{"compound": "reaction Cu(iPr-amd)* + H* → Cu* + HiPr-amd* on Al-terminated θ-CuAl2(001)", "system": "HiPr-amd: N,N'-diisopropylacetamidine, iPr-amd: N,N'-diisopropylacetamidinate", "method": "optB88-vdW//rev-vdW-DF2", "remark": "this method puts whole depositions too far uphill; the surface itself rearranges", "reaction energy (each species adsorbed separately) [eV]": 0.08}
{"compound": "CH3NH* fragmentation step giving CH3* + NH* on a NiSi(111) slab with an Ni/Si mixed termination", "method": "harmonic transition-state theory on optB88-vdW//rev-vdW-DF2", "remark": "the same calculation in rev-vdW-DF2 missed its lab check on barriers", "log10 of the forward rate constant in s⁻¹ (200 °C)": -7.2, "log10 of the forward rate constant in s⁻¹ (300 °C)": -3.7, "log10 of the forward rate constant in s⁻¹ (400 °C)": -1.3, "log10 of the backward rate constant in s⁻¹ (300 °C, per site at unit coverages)": -11.9}
{"compound": "gaseous Rh(NH3)", "system": "name: amminerhodium", "method": "ωB97M-V//ωB97X-D3(BJ)", "remark": "more diffuse functions might bind the anion more; the ion is at best metastable", "Rh 5s share of the extra electron's orbital in the relaxed anion [%]": 69, "Rh 4d share of the extra electron's orbital in the relaxed anion [%]": 11, "N 2s share of the extra electron's orbital in the relaxed anion [%]": 4, "share of the extra electron's orbital in the relaxed anion that lies outside the free atoms' occupied shells [%]": 12, "root-mean-square radius of the extra electron's orbital in the relaxed anion [Å]": 3.1}
{"compound": "surface-bound SiF on the (211) facet of iridium", "system": "cell cross-section 1.09 nm^2", "method": "RPBE//rev-vdW-DF2", "remark": "at best metastable in rev-vdW-DF2", "mean formation energy per adsorbate (11.9 per nm², against HF(g), SiH4(g) and H2(g)) [eV]": -2.17}
{"compound": "alpha-cristobalite SiO2 (101) surface, single silanol coverage 4.9 /nm²", "system": "reaction O-H* + SiMe3Cl → O-SiMe2Cl* + CH4 (first ligand exchange), periodic surface cell, 1.63 nm²", "method": "r2SCAN+rVV10", "remark": "this method missed its lab check on barriers; a lower path may exist; other bonds change too", "activation barrier (from the adsorbed state) [eV]": 1.89, "transition-state energy (relative to the separated reactants) [eV]": 1.36, "reverse barrier (from the adsorbed products) [eV]": 2.98, "overall barrier (largest rise from any state to a later one, desorption included) [eV]": 1.89}
{"compound": "GaF3 (bulk)", "space_group": "R-3c", "system": "etch reaction GaF3(s) + 3 Hacac(g) → Ga(acac)3(g) + 3 HF(g)", "method": "RPBE//r2SCAN+rVV10", "remark": "only r2SCAN+rVV10 has a lab check's verdict", "overall reaction energy per atom removed [eV]": 0.98}
{"compound": "GaN (gallium nitride)", "system": "complex of S substituting for N and a missing N atom (S_N–V_N), q = 0", "method": "r2SCAN", "remark": "such values missed their lab check, which had only other elements", "initial-state Ga 2p binding-energy shift from the perfect crystal (one atom 1.4 Å from the defect's centre) [eV]": 0.26, "initial-state Ga 2p binding-energy shift from the perfect crystal (mean over 2 atoms 2.4 Å from the defect's centre) [eV]": -0.04, "initial-state Ga 2p binding-energy shift from the perfect crystal (one atom 2.5 Å from the defect's centre) [eV]": 0.40, "initial-state Ga 2p binding-energy shift from the perfect crystal (one atom 3.2 Å from the defect's centre) [eV]": 0.04, "initial-state Ga 2p binding-energy shift from the perfect crystal (mean over 2 atoms 3.4 Å from the defect's centre) [eV]": 0.54}
{"compound": "2H-WS2 (P63/mmc) substitutionally doped with nitrogen to 5.7×10²⁰ cm⁻³ (1.56% of the sulfur sites)", "system": "layered bulk, neutral dopants in a periodic supercell, undoped r2SCAN+rVV10 lattice parameters, without SOC", "method": "r2SCAN on r2SCAN+rVV10 geometries", "remark": "not checked against measurements", "spectral weight kept by the unfolded band (at the Fermi surface) [%]": 52, "share of the band on N (at the Fermi surface) [%]": 10, "share of the band on the replaced atom before doping (at the Fermi surface) [%]": 0.5}
{"compound": "an antiparallel bilayer of MoSe2 on WSe2 in AbA BaB stacking", "system": "sites lettered from the bottom, anions in capitals, strained to a common lattice", "method": "HSE06 on r2SCAN+rVV10 geometries", "remark": "not checked against measurements", "calculated band gap [eV]": 1.69}
{"compound": "InGaZnO4 (amorphous, quench rate = 3 K/ps)", "system": "O atom (bonded to 1 In, 1 Ga and 1 Zn; 3.66 Å from the defect) at an O vacancy (charge 0; the missing O was bonded to 2 In, 1 Ga and 1 Zn; nearest metals Ga at 1.5 Å, Zn at 1.8 Å, In at 2.0 Å, In at 2.5 Å and Zn at 3.3 Å)", "method": "LAK on r2SCAN geometries", "remark": "such values missed their lab check; a learned potential made the glass; the sign means little, as η is near 1", "quadrupole coupling C_Q of ¹⁷O [MHz]": 2.96}
{"compound": "gas-phase reaction cyclo[CH(CH2CH3)CH2CH2CH2CH2CH2] → cyclo[C(CH2CH3)CH2CH2CH2CH2CH] + H2", "method": "transition-state theory on CCSD(T)//ωB97M-V with Lindemann falloff", "remark": "the same calculation in ωB97M-V missed its lab check on main-group rates", "log10 of the rate constant in s⁻¹ (300 °C, in 100 Pa of N2)": -27.3}
{"compound": "aqueous conversion of [Mo(OH)5(H2O)]⁻ (distorted octahedral, triplet) to [MoO(OH)3(H2O)]⁻ (trigonal bipyramidal, singlet)", "system": "H₂O(l) used to balance the equation", "method": "PBE0-D3(BJ)/SMD//B3LYP-D4 with no outer waters", "remark": "not checked against measurements", "standard Gibbs energy change at 25 °C [kJ/mol]": 14.5}
{"compound": "elementary step *NH → *H + *N on the Al/Ir-terminated (110) surface of IrAl", "method": "harmonic transition-state theory on rev-vdW-DF2", "remark": "this method missed its lab check on barriers", "log10 of the forward rate constant in s⁻¹ (200 °C)": -1.6, "log10 of the forward rate constant in s⁻¹ (300 °C)": 1.1, "log10 of the forward rate constant in s⁻¹ (400 °C)": 2.9, "log10 of the backward rate constant in s⁻¹ (300 °C, per site at unit coverages)": 2.7}
{"compound": "gallium zinc oxide (amorphous, 5 Ga per 1 Zn)", "system": "Ga atom (bonded to 5 O; 3.92 Å from the defect) at an O vacancy holding one H (charge -1; as H on metal; the missing O was bonded to 2 Ga and 1 Zn; nearest metals Ga at 1.2 Å, Ga at 1.8 Å, Zn at 2.5 Å, Ga at 3.3 Å and Ga at 3.3 Å)", "method": "r2SCAN", "remark": "such values missed their lab check; a learned potential made the glass; metals trap two of the electrons, and in HSE06 such forms are almost never as stable as charge +1; the sign means little, as η is near 1", "quadrupole coupling C_Q of ⁷¹Ga [MHz]": 9.2, "field-gradient asymmetry η": 0.92}
{"compound": "Si (silicon)", "system": "interstitial Sc atom (Sc_i), charge +1, spin 1, about C3v symmetry, nucleus: Si with 4 Si at 2.34 to 2.45 Å and 1 Sc at 2.82 Å, 2.82 Å from the atom with the most spin, mean of 3 alike", "method": "r2SCAN on HSE06 geometries", "remark": "the ground state is unsure", "net spin on the atom (in its Voronoi cell) [electrons]": 0.104}
{"compound": "3C-SiC", "space_group": "F-43m", "system": "vacancy of Si, net spin 2 μB at charge 0 and 3 μB at charge -1, in a metastable form at charge 0", "method": "HISS", "remark": "may be a broken-symmetry spin state; such values missed their lab check", "emission width at 0 K (electron capture at charge 0) [eV]": 0.32, "emission width at 0 K (hole capture at charge -1) [eV]": 0.33}
{"compound": "clean Cu(100)", "system": "ordered monolayer of the carboxylic acid C5H10O2 (R-COOH → RCOO* + ½ H2, R = butyl)", "method": "BEEF-vdW on rev-vdW-DF2 geometries", "remark": "this kind of calculation missed its lab check", "packing density with the lowest energy per molecule (out of 3.94, 4.51 and 5.26) [molecules/nm²]": 4.51}
{"compound": "amorphous mixed oxide of indium, gallium and zinc in the atomic proportions 5:1:6", "system": "Zn atom (bonded to 4 O; to 5 O without the defect; 1.90 Å from the defect) at an O vacancy (charge 0; the missing O was bonded to 1 In, 1 Ga and 2 Zn; nearest metals Ga at 1.7 Å, In at 1.8 Å, Zn at 1.9 Å, Zn at 2.8 Å and Zn at 2.9 Å)", "method": "r2SCAN", "remark": "such values missed their lab check; a learned potential made the glass", "quadrupole coupling C_Q of ⁶⁷Zn [MHz]": -12.6, "field-gradient asymmetry η": 0.68}
{"compound": "OH-terminated m-HfO2(-111) (terminal OH: 2.3 nm⁻², bridging OH: 2.3 nm⁻²)", "system": "surface O atom (bonded to 3 Hf, and to W of the adsorbate; 1.1 Å below the adsorbate-free surface's top heavy atom) beside intact adsorbed WF6, surface concentration Γ = 0.76 nm⁻²", "method": "r2SCAN ΔSCF on r2SCAN+rVV10 geometries", "remark": "its lab check passed, but had no case like this", "core-level O 1s binding energy (from the vacuum level of the adsorbate-free surface, calibrated to one measured line) [eV]": 536.04, "core-level O 1s binding-energy shift (relative to the substrate's own line) [eV]": 0.84, "initial-state part of the O 1s shift (relative to the substrate's own line) [eV]": 0.72, "final-state (screening) part of the O 1s shift (relative to the substrate's own line) [eV]": 0.12}
{"compound": "O-enriched TiN(001)/monoclinic ZrO2(010)/TiN(001) heterostructure (O excess of 5.5 nm⁻²)", "system": "O atom (bonded to 1 Ti at 1.98 Å and 2 Zr at 2.04 to 2.17 Å; 2.5 Å from the defect's centre; 1.9 Å into the monoclinic ZrO2(010) from the electrode's outer plane) at an O vacancy (2.0 Å into the monoclinic ZrO2(010) from the electrode's outer plane) in a stack", "method": "r2SCAN", "remark": "one small model of the interface; includes a wider rearrangement of the stack; atoms move off their sites; the defect has rebonded away from its first site", "Bader charge of O (ground state) [e]": -1.31, "gain of electrons on the atom with a core hole (in the bands within about 1 eV of the Fermi level)": 0.00}
{"compound": "SiH2(NHtBu)2 adsorbed on Si0.5Ge0.5(100)-(2×1), with one Cl on each dimer atom", "system": "not dissociated, surface concentration 0.41E14 cm-2", "method": "rev-vdW-DF2//r2SCAN+rVV10", "remark": "not checked against measurements; one random arrangement of the alloy", "adsorption energy (negative if bound) [eV]": -0.45}
{"compound": "gas-phase reaction HfCp2Cl2 + B(OH)(OSiH3)2 → Hf(OB(OSiH3)2)Cp2Cl + HCl", "system": "second reactant: a molecular model of boron's hydroxyl; surface modeled: silica", "method": "ωB97X-D3(BJ)", "H-Cl distance (new bond in the second product) [Å]": 1.28, "H-Cl Mayer bond order (new bond in the second product)": 0.99}
{"compound": "aqueous conversion of [Ta(C3H7NO2)(OH)5] (octahedral, singlet, ligand bound by 1 carboxyl O, protonated at amine N) to [TaO(C3H7NO2)(OH)3(H2O)] (octahedral, singlet, ligand bound by 1 carboxyl O, protonated at amine N)", "system": "balanced by liquid water; ligand, in any protonation state: β-alaninate", "method": "ωB97M-V/SMD//B3LYP-D4 with no outer waters", "remark": "not checked against measurements", "standard Gibbs energy change at 25 °C [kJ/mol]": 5.1}
{"compound": "gaseous TeH(SiH3)", "method": "PBE0-D3(BJ)", "dipole moment [D]": 0.57, "HOMO energy [eV]": -6.57, "calculated HOMO-LUMO gap [eV]": 5.69, "zero-point energy [kJ/mol]": 82.1, "standard entropy at 298 K [J/(mol K)]": 298, "harmonic wavenumber of the strongest infrared band [cm-1]": 882}